{"formula": "Br3Y", "sg": "R-3, rhombohedral", "case": "2D sheet, layer count 4", "xc": "r2SCAN+D3(BJ)", "ionization potential [eV]": 7.7}
{"formula": "OSr2Te(110)", "sg": "Cmcm, orthorhombic", "case": "slab thickness = 4.1 Å", "xc": "MS-B86bl", "ionization potential [eV]": 3.7}
{"formula": "RbBS3", "sg": "P21/c", "case": "(001) surface, 5.6 Å film", "xc": "PBEsol", "ionization potential [eV]": 4.8}
{"formula": "Cd2PbSe3(010)", "sg": "C2/c, monoclinic", "case": "slab thickness = 18.5 Å", "xc": "HSE12", "ionization potential [eV]": 5.0}